{"formula": "VTaCSe₂", "case": "Br-on-Se substitution (next to 3 Ta) in a sheet, x_Br = 12.5%", "xc": "DFT-r2SCAN", "remark": "doubtful", "vacuum work function [eV]": 4.52}
{"formula": "Mg₅Y₆Bi", "sg": "No. 71", "case": "neutral Y-site vacancy (next to 2 Bi, 6 Mg and 6 Y), pure-element reservoirs, 24-atom supercell", "xc": "MS-B86bl", "remark": "doubtful: it includes the strain energy of another functional's geometry", "formation energy E_f [eV]": 1.46}